HSE06+D3(BJ) gives substitutional tin on the indium site (site 4 of 8) in In₄TeSe₂S [Pm] (site fraction 1/16) a ΔE_sub of 1.45 eV.